First-principles data

When MnIr$_3$Si$_4$ [No. 146] is calculated with RPBE, the total magnetic moment per atom is 0.25 μB/atom.
When Ti substituting for Sc in ScGaN2 [R-3m] (1 in 7) is calculated with GGA-PBEsol (remark: doubtful), the total spin magnetic moment of the cell is 0.333 μ_B and the highest spin moment of any atom is 0.129 μ_B.
We ran PBE+D3(BJ) on CsKBr$_2$(11$\bar{2}$0) surface [No. 166] (9.9 Å thick layer) and found that its computed band gap is 3.81 eV.
We ran DFT-LDA on a 2D form of InBr$_3$ [No. 12] (1-layer) and found that its ionization potential is 7.10 eV.
When the (0001) surface of ilmenite-type ZnTiO3 [R-3] (18.4 Å film) is calculated with r2SCAN meta-GGA, the surface energy σ is 0.73 J/m^2.
When rock salt LaP [No. 225] is calculated with GGA-PBEsol (remark: doubtful), the density of electronic states g(E) within roughly 0.2 eV on either side of the Fermi level is 0.117 states/eV per atom.
When a 2D form of GeSb$_2$SeTe$_3$ [No. 160] (1-layer) is calculated with DFT-LDA, the energy of cleavage is 0.39 J/m^2.
We ran r²SCAN+D3(BJ) on AlIn$_3$Se$_4$ [No. 1] and found that its theoretical density is 5.387 g/cm3, its average distance from each atom to its closest neighbor is 2.547 angstrom, its unit-cell parameter a is 6.032 angstrom, its lattice parameter b is 6.353 angstrom, its lattice parameter c is 6.361 angstrom and its average nearest-neighbor distance around In (CN = 4) is 2.705 angstrom.
When MnCr$_2$O$_4$ [No. 109] is calculated with GGA-PBEsol, the highest spin moment of any atom is 4.199 μ_B.
We ran HSE06 hybrid DFT on ZrTi$_2$S$_6$ [No. 164] and found that its computed largest energy gap near the Fermi level is 0.821 eV and its computed E$_{LUMO}$ − E$_{HOMO}$ is 0.821 eV.
We ran PBE+D3(BJ) on InGaP$_2$(100) surface [No. 31] (6.0 Å thick layer) and found that its ionization potential is 5.33 eV.
We ran DFT-LDA on a sheet of Hf3Zr2S9Se [Cm] (2 layers) (remark: doubtful) and found that its CBM depth below vacuum is 5.40 eV.
When Si$_4$Ge$_3$C [No. 215] is calculated with r2SCAN meta-GGA, the atomic volume is 18.2 Å^3/atom.
We ran mBJ on LuTlSe$_2$ [No. 166] and found that its computed largest energy gap near the Fermi level is 1.783 eV and its computed E$_{LUMO}$ − E$_{HOMO}$ is 1.783 eV.
When As substituting for Se in ZrSeTe [P-3m1] (1 in 8) is calculated with GGA-PBEsol (remark: doubtful: it includes the strain energy of another functional's geometry), the substitution energy E$_{sub}$ is 1.53 eV.
We ran MACE-MPA-0 (machine-learned potential) on YGaO$_3$ [No. 140] and found that its atomic volume is 11.3 Å^3/atom.
When the (10-10) surface of CoPd [P-3m1] (6.8 Å film) is calculated with DFT-LDA, the surface energy σ is 2.12 J/m^2.
We ran GGA-PBE on a neutral As-on-Mn antisite in KMnAs [P4/nmm] (24-atom cell, from the pure elements) (remark: doubtful: it includes the strain energy of another functional's geometry) and found that its defect formation enthalpy ΔH$_f$ is 1.89 eV.
We ran GGA-PBEsol on TiAl(10$\bar{1}$0) surface [No. 164] (5.1 Å thick layer) and found that its work function φ is 4.23 eV.
We ran PET-MAD-S 1.6 (machine-learned potential) on Ta$_2$NbW$_3$C$_5$ [No. 1] and found that its aggregate shear-wave velocity V$_S$ is 3.195 km/s and its Debye temperature derived from elastic moduli is 472.6 K.
When Na$_6$MnCl$_8$ [No. 225] is calculated with MACE-MPA-0 (machine-learned potential), the E$_f$ is -1.79 eV/atom.
We ran GGA-PBE on Ni on the Mo site ($\mathrm{Ni_{Mo}}$) in C15 ZrMo$_2$ (1/16 substitution) and found that its density of electronic states g(E) within roughly 0.4 eV on either side of the Fermi level is 0.762 states/eV per atom.
When As on the Se site ($\mathrm{As_{Se}}$) in 2H-ZnSe (+2% biaxial strain in the (0001) plane, 1/18 doping) is calculated with GGA-PBEsol, the unit-cell parameter a is 4.059 angstrom, the lattice parameter c is 6.462 angstrom, the average distance from the dopant site to its 4 nearest neighbors is 2.402 angstrom and the change in average atomic volume is 0.040 %.
When PtPdMg$_2$(010) surface [No. 12] (4.5 Å thick layer) is calculated with GGA-PBE, the density of electronic states g(E) within roughly 0.2 eV on either side of the Fermi level is 0.513 states/eV per atom.